Q: What does LDA give for polar orthorhombic (Pca21) ZrO2 with Si on 6.25% of the cation sites ((111) film at 0% biaxial strain, one quasi-random Zr30Si2O64 cell, single domain, axis 1 the long one and 3 along the polarization as counted from fluorite) (remark: not checked against measurements)?
A: The elastic constant C44 is 74 GPa, the elastic constant C55 is 46 GPa and the elastic constant C66 is 95 GPa.

Q: What does r²SCAN give for polar orthorhombic (Pca21) HfO2 with uncompensated vacancies on 1.56% of the O sites ((001) film at +2% biaxial strain, Hf32O63 cell, single domain, axis 1 the long one and 3 along the polarization as counted from fluorite) (remark: not checked against measurements)?
A: The elastic constant C44 is 91 GPa, the elastic constant C55 is 71 GPa and the elastic constant C66 is 111 GPa.

Q: What does LDA give for polar o-Hf₀.₇₅Zr₀.₂₅O₂ with 3.12% of the cations replaced by Sr and 1.56% of the O sites left vacant as compensation (σ = 0, Hf₂₃Zr₈SrO₆₃ SQS (one configuration), monodomain, direction 1 = longest axis, direction 3 = +P defined from the fluorite structure) (remark: not checked against measurements)?
A: The elastic constant C44 is 90 GPa, the elastic constant C55 is 91 GPa and the elastic constant C66 is 126 GPa.

Task: estimate the r2SCAN+rVV10 result for Pca2₁ Hf₀.₅Zr₀.₅O₂ with Y on 12.5% and Ta on 12.5% of the cation sites (σ = 0, Hf₁₂Zr₁₂Y₄Ta₄O₆₄ SQS (one configuration), monodomain, direction 1 = longest axis, direction 3 = +P defined from the fluorite structure) (remark: not checked against measurements).
Answer: elastic constant C44 89 GPa, elastic constant C55 86 GPa and elastic constant C66 126 GPa

Task: estimate the LDA result for polar orthorhombic (Pca21) Hf0.5Zr0.5O2 with Sc on 6.25% of the cation sites and compensating vacancies on 1.56% of the O sites ((111) film at -1% biaxial strain, one quasi-random Hf15Zr15Sc2O63 cell, single domain, axis 1 the long one and 3 along the polarization as counted from fluorite) (remark: not checked against measurements).
Answer: elastic constant C44 86 GPa, elastic constant C55 94 GPa and elastic constant C66 129 GPa

Task: estimate the GGA-PBEsol result for polar Pca2₁ HfO₂ with anion-site N at 3.12% and charge-compensating O vacancies at 1.56% of the O sites ((001) film, ε_biaxial = +2%, Hf₃₂O₆₁N₂ per cell, monodomain, long axis ∥ x_1, P (vs. fluorite) along +x_3) (remark: not checked against measurements).
Answer: elastic constant C44 82 GPa, elastic constant C55 72 GPa and elastic constant C66 104 GPa

Q: What does GGA-PBEsol give for Ce-doped polar orthorhombic ZrO₂ (Pca2₁) with Ce on 6.25% of cation sites ((111) film, 0% biaxial strain, Zr₃₀Ce₂O₆₄ SQS cell, single domain, axis 1 = long axis, axis 3 ∥ P (fluorite reference)) (remark: not checked against measurements)?
A: The elastic constant C44 is 79 GPa, the elastic constant C55 is 78 GPa and the elastic constant C66 is 113 GPa.

Task: estimate the r²SCAN result for Si-doped polar orthorhombic HfO₂ (Pca2₁) with Si on 6.25% of cation sites ((001) film, -2% biaxial strain, Hf₃₀Si₂O₆₄ SQS cell, single domain, axis 1 = long axis, axis 3 ∥ P (fluorite reference)) (remark: not checked against measurements).
Answer: elastic constant C44 93 GPa, elastic constant C55 75 GPa and elastic constant C66 128 GPa